Calculated properties

Compound & Space group & Case & Method & Result & expt. \\
\hline
zincblende CdS & F$\bar{4}$3m, no. 216 & Cd-site W (WCd), sublattice concentration 1/16 & r2SCAN meta-GGA & theoretical largest energy gap near the Fermi level 1.749 eV; theoretical E$_{gap}$ (HOMO-LUMO) 0.000 eV & undoped CdS (cubic, F-43m): band gap = 2.48 eV \\
BiSbTe$_{3}$ & - & neutral antisite Bi on the Sb sublattice (BiSb) in a sheet, 20 atoms per supercell, pure elements as reference & PET-OMat-S (machine-learned potential) & defect formation enthalpy ΔH$_{f}$ -0.23 eV & - \\
BaTa2Se3S3 & Cm & - & optB88-vdW & hole effective mass (harmonic mean over directions) 0.823 m_e & - \\
rhombohedral CrKSeTe(11$\bar{2}$0) surface & R3m, no. 160 & d$_{slab}$ = 7.9 Å & GW (G0W0 from r²SCAN) & theoretical bandgap energy 1.41 eV & - \\